| compound | space group | theory | result |
|---|---|---|---|
| trigonal BaAlPbH | P3m1, no. 156 | r2SCAN+rVV10 shifted to the HSE06 gap | refractive index at long wavelengths 3.85; electronic permittivity 14.8; refractive index at 589 nm 4.99; birefringence at long wavelengths 0.799; birefringence at 589 nm 1.136; onset of direct absorption at 1 per μm 0.88 eV |
| Ca2LaIn9 | P4/mmm | DFT-r2SCAN | absorption of a small sphere in water (400 to 700 nm) 13 μm²/μm³; absorption of a small sphere in water (700 to 1350 nm) 2.2 μm²/μm³ |
| monoclinic Ta2CoRhSn2 | Pm, no. 6 | DFT-HSE06 | calculated band gap 1.26 eV |
| triclinic C11H8ClN5O7 | P-1, no. 2 | r2SCAN+rVV10 shifted to the HSE06 gap | refractive index at 589 nm (at 17° from a) 1.82; refractive index at 589 nm (at 34° from b) 2.01; refractive index at 589 nm (at 39° from c) 2.31 |